{"compound": "TiGeSi", "space_group": "Cmcm", "method": "r²SCAN+rVV10", "elongation of the equilibrium shape": 1.09, "flatness of the equilibrium shape": 1.12, "share of the equilibrium shape on its main form of face [%]": 18, "mean surface energy of the equilibrium shape [J/m²]": 1.626, "formation energy of a 5 nm particle [eV per atom]": -0.317, "sphericity of the equilibrium shape": 0.95}